Computed values

crystal  case  functional  remark  result
molybdenum thermal ALD on Mo(111) with Mo((CH<sub>3</sub>)<sub>3</sub>CN)2(N(CH<sub>3</sub>)<sub>2</sub>)2 in the first half-cycle and SiH<sub>4</sub> in the second  doses: 10 Pa for 2 s then 100 Pa for 10 s, with 5 s purges  a mean-field microkinetic model on optB88-vdW//rev-vdW-DF2 (worse than guessing on published processes)  this model missed its lab check; the model has no sink for the precursor's carbon, so any that stays limits growth; no growth of Mo, with solid Si3N4 favoured; that may be false, as this functional puts deposition too far uphill  net Mo atom uptake per ALD cycle at 100 °C 0.00 atoms/nm²; net Mo atom uptake per ALD cycle at 200 °C 0.0069 atoms/nm²
thermal ALD of MoSi<sub>2</sub> by sequential Mo(C<sub>6</sub>H<sub>6</sub>)<sub>2</sub> and then SiH<sub>3</sub>CH<sub>3</sub> exposures on Mo/Si-terminated tetragonal-phase MoSi<sub>2</sub>(110)  doses: 10 Pa for 2 s then 100 Pa for 10 s, with 5 s purges  a mean-field microkinetic model on RPBE//rev-vdW-DF2 (worse than guessing on published processes)  this model missed its lab check; the model has no sink for the precursor's carbon, so any that stays limits growth; no growth of MoSi2, with solid C favoured; that may be false, as this functional puts deposition too far uphill  net Mo atom uptake per ALD cycle at 400 °C 0.00 atoms/nm²; net Si atom uptake per ALD cycle at 400 °C 0.00 atoms/nm²